Computed values

compound  symmetry  case  theory  remark  result  measured
ordered Ga0.75Al0.25P0.25As0.75  Pmm2, #25  Hg_{Al} center, site fraction 1/4  r²SCAN  -  lattice constant a 3.994 Å; lattice constant b 7.962 Å; lattice constant c 5.637 Å; mean distance from the doped site to its 4 nearest neighbours 2.557 Å; change in volume per atom 1.165 %  -
Ca4FePtO8  Cmmm  -  CHGNet 0.3.0 (machine-learned potential)  -  highest zone-centre vibration of the computed cell 659.7 cm⁻¹  -
KLiCrO4  I-4, #82  -  GGA-PBEsol  without LO-TO splitting  top optical phonon 917 cm-1  -
Hf2Zr2NbS10  P3m1, #156  V_{Zr}^{0} center (site 1 of 2), supercell of 45 atoms  HSE06+D3(BJ)  doubtful: the cells may differ in a second way, such as a distortion that only some of them made, so their differences needn't come from the stated change  density of states within about 0.4 eV of the Fermi level 0.048 states/eV per atom  -
ordered PtS0.25Se1.25Te0.5  P3m1, #156  P_{Se} center (site 1 of 5), site fraction 1/15  rev-vdW-DF2  -  density of states within about 0.4 eV of the Fermi level 0.289 states/eV per atom  -
Hf2PdCu2 (100) surface  P4/mbm, #127  3.4 Å slab  r²SCAN  -  mean distance to the nearest neighbour 2.608 Å; distance between the film's outermost nuclei 2.350 Å; shortest distance between two atoms 2.589 Å  -
ZrTa5Ir2  P-4m2, #115  -  PET-OMat-S (machine-learned potential)  -  energy of formation -0.46 eV/atom  -
Cu3Zn (10-10) surface  P63/mmc, #194  8.8 Å slab  BEEF-vdW  -  theoretical band gap 0.00 eV  -
GeS2  Fdd2  -  DD-RSH-CAM  -  theoretical widest gap near the Fermi level 4.538 eV; theoretical gap between filled and empty levels 4.538 eV  GeS2 (amorphous, glass): optical gap 3.2 eV (approximate)
FePd3 (11-20) surface  R-3m, #166  8.2 Å slab  LDA  -  density of states within about 0.2 eV of the Fermi level 1.071 states/eV per atom; spin polarisation near the Fermi level -32.34 %; largest spin moment on one atom 3.248 μB  -
CoPdNi  C2/m, #12  -  PET-OMat-S (machine-learned potential)  -  energy of formation 0.02 eV/atom  -
Ru3Pt3Ag4Cu4  P-1, #2  -  GGA-PBEsol  -  mean distance from Ru to its 12 nearest neighbours 2.690 Å  -
Zr6AlGaP  P-6  -  r²SCAN  -  volume 20.2 Å³/atom  -
Ru4Ir5  I4/mmm, #139  V_{Ir}^{0} center (next to 6 Ir and 6 Ru), Ru-rich environment, 27 atoms per supercell  SevenNet-0 (machine-learned potential)  -  defect formation energy 1.77 eV  -
Cu3GaAl2Se6  C2  As substituting for Se (site 4 of 6), 1 in 12  r2SCAN+D3(BJ)-ATM  -  theoretical widest gap near the Fermi level 1.121 eV; theoretical gap between filled and empty levels 0.000 eV  -
RbCrSe2 (11-20) surface  P-3m1, #164  5.7 Å slab  HSEsol  doubtful: the run may have ended in a false, metastable or unconverged electronic or spin state  theoretical band gap 0.58 eV  -
ullmannite-type IrSbS  -  -  r²SCAN  -  energy of formation -0.60 eV/atom  -
ScSbSe  -  (110)-oriented slab, ~11 Å thick, indexed on the ordered crystal's axes  HSE06  -  work function 3.60 eV  -
SbS  P-3m1, #164  Sn_{Sb} center (site 2 of 3), site fraction 1/24  OFR2  -  theoretical gap between filled and empty levels 0.000 eV  -
HfSn2S2Te2Se2  Cm, #8  -  r2SCAN+D3(BJ)  -  density of states within about 0.4 eV of the Fermi level 0.226 states/eV per atom  -
BaSr2Sc2O6  I4/mmm, #139  -  GGA-PBEsol  -  elastic constant C13 68.08 GPa; elastic constant C33 181.6 GPa; elastic constant C44 48.21 GPa; Poisson's ratio (Hill average) 0.311; longitudinal speed of sound in a polycrystal 5.917 km/s; transverse speed of sound in a polycrystal 3.098 km/s  -
Mo12PtAg2Al  P2/m, #10  V_{Mo}^{0} center (next to 2 Ag, 1 Al, 10 Mo and 1 Pt), supercell of 32 atoms  GGA-PBEsol  -  density of states within about 0.4 eV of the Fermi level 0.807 states/eV per atom  -
Ag3CuI4  I-42m, #121  V_{Ag}^{0} center (site 2 of 2), 32 atoms per supercell, pure elements as reference  PET-OMAD-S (machine-learned potential)  -  defect formation energy -0.01 eV  -
GaAl4B3P8  Cm, #8  V_{P}^{0} center (site 1 of 6), supercell of 32 atoms  r²SCAN  doubtful: the result may have an error that comes from the set-up or the analysis  mean outward shift of the defect site's first shell of neighbours 0.431 Å  -